DFT results

Calculations on ScAgGa [Imm2, No. 44] with r²SCAN+SOC (remark: doubtful: the average over energy may be far from the value at the Fermi level itself, and can even change the other way) yield a density of states within about 0.4 eV of the Fermi level of 0.503 states/eV per atom. With PBEsol+D3(BJ), we obtain for BSeF [Amm2, No. 38] (remark: without LO-TO splitting) a highest zone-center phonon of 1318 cm-1. With DFT (r2SCAN), we obtain for Fe6BSiGe [P-6, No. 174] a formation energy of -0.2 eV/atom. With PET-OMat-S (machine-learned potential), we obtain for Y2CuAu [Fm-3m] (remark: without LO-TO splitting) a highest zone-center phonon of 153 cm-1. Calculations on Mg2PtCu [I4/mmm] (on the lattice of Mg2PtPd) with DFT (r2SCAN) yield a mean distance to the nearest neighbour of 2.731 Å and a mean distance from the Cu site to its 12 nearest neighbours of 2.830 Å. Calculations on VPd [P4/mmm] with vdW-DF3-opt1 (remark: without LO-TO splitting) yield a highest zone-center phonon of 239 cm-1. With DFT (r2SCAN), we obtain for Cu2AlS3 [Cm] a density of states within about 0.4 eV of the Fermi level of 0.532 states/eV per atom. With PET-OMat-S+D3(BJ) (machine-learned potential), we obtain for Cd2HgS2Se [P1] a formation energy of -0.4 eV/atom. With DFT (PBEsol), we obtain for BaSrCoPdN [Imma] a density of states within about 0.4 eV of the Fermi level of 0.473 states/eV per atom, a shear modulus (Hill average) of 33.60 GPa, a Young's modulus (Hill average) of 87.35 GPa, a highest zone-centre vibration of the computed cell of 865.0 cm⁻¹, a Poisson's ratio (Hill average) of 0.300 and a longitudinal speed of sound in a polycrystal of 4.264 km/s. With DFT (r2SCAN), we obtain for TiPdAu [I4mm, No. 107] a calculated band gap of 0.0 eV. With MS-B86bl, we obtain for CsZnI3 [Cmc2_1, No. 36] a calculated band gap of 3.5 eV. With PET-OMAD-S (machine-learned potential), we obtain for CuAlTe2 [R3m, No. 160] ([1-100] axis strained uniaxially by +1.5%) (remark: without LO-TO splitting) a highest zone-center phonon of 364 cm-1. With vdW-DF3-opt2, we obtain for CsBaHgSb [F-43m, No. 216] an electron effective mass of 0.18 m_e. Calculations on MgHfCu2 [P4/mmm, No. 123] with PET-OMat-S (machine-learned potential) yield a shear modulus (Hill average) of 31.21 GPa, a Young's modulus (Hill average) of 82.33 GPa, an elastic constant C11 of 84.63 GPa, an elastic constant C12 of 61.54 GPa, an elastic constant C13 of 72.52 GPa and an elastic constant C33 of 123.0 GPa. Calculations on CaHfTiPt2 [I-4m2, No. 119] with rVV10 (remark: doubtful: it includes the strain energy of another functional's geometry) yield a formation energy of -0.8 eV/atom. Calculations on Ba3Sc4O9 [R-3] with DFT (PBEsol) yield a shear modulus (Hill average) of 66.02 GPa, a Young's modulus (Hill average) of 169.6 GPa, a Poisson's ratio (Hill average) of 0.284, a longitudinal speed of sound in a polycrystal of 6.362 km/s and a transverse speed of sound in a polycrystal of 3.493 km/s.